ωB97M-V//ωB97X-D3(BJ) run on gaseous InF3(CO), name: carbonyltrifluoroindium (remark: not checked against measurements) finished: VIE = 13.47 eV, adiabatic ionization potential with rearrangement of the cation = 11.70 eV, vertical EA = 0.51 eV